Simulation summary

Q: What does OFR2 give for a Ge substitutional on Ga in TlSe-type InGaTe2 (I4/mcm, no. 140) (1 of 8 replaced)?
A: The calculated gap between filled and empty levels is 0.000 eV.

Q: What does HSE06 give for an Al substitutional on Sn (site 2 of 3) in Pb2Sn3HgS6 (P1, no. 1) (1 of 9 replaced)?
A: The calculated gap between filled and empty levels is 0.000 eV.

Task: estimate the HSE06 result for a Br substitutional on I in copper(I) tetraiodomercurate(II) (P-42m, no. 111) (1 of 16 replaced).
Answer: calculated gap between filled and empty levels 1.426 eV

Q: What does rVV10 give for a Ga substitutional on Ge (site 1 of 3) in Sn2Ge3Te5 (R3m, no. 160) (Ga doping level: 16.7%)?
A: The calculated gap between filled and empty levels is 0.000 eV.

Q: What does HSE06 give for a neutral Sb antisite on the In site (site 2 of 3) in In3GaAl4Sb8 (Pm, no. 6) (32-atom simulation cell)?
A: The calculated gap between filled and empty levels is 0.000 eV.

Task: estimate the vdW-DF-C09 result for a F substitutional on O (site 3 of 6) in Sc2ZnVO6 (P1, no. 1) (1 of 18 replaced).
Answer: calculated gap between filled and empty levels 0.015 eV

Task: estimate the SCAN+rVV10 result for Ga7P2As2Sb3 (Cm).
Answer: calculated gap between filled and empty levels 0.000 eV

Task: estimate the LDA result for Re substituting for Si in SrSiO3 (Pm-3m) (1 in 8).
Answer: calculated gap between filled and empty levels 0.806 eV

Task: estimate the TM result for a N substitutional on O (4-fold site) in NaC2O2 (P21/c, no. 14) (N doping level: 12.5%).
Answer: calculated gap between filled and empty levels 0.790 eV

Q: What does HSE06 give for a Cr substitutional on vanadium in VP2O7 (P21, no. 4) (1 of 4 replaced)?
A: The calculated gap between filled and empty levels is 2.024 eV, the net spin moment of the cell is 5 μB and the largest spin moment on one atom is 2.582 μB.

Q: What does DD-RSH-CAM give for a Na substitutional on Al in double perovskite strontium aluminum niobate (1 of 4 replaced)?
A: The calculated gap between filled and empty levels is 2.990 eV, the net spin moment of the cell is 2 μB and the largest spin moment on one atom is 0.707 μB.

Q: What does HSE06 give for a Cr substitutional on Ta in Ba2BiTaO6 (R-3, no. 148) (1 of 4 replaced)?
A: The calculated gap between filled and empty levels is 0.222 eV, the net spin moment of the cell is 1 μB and the largest spin moment on one atom is 1.106 μB.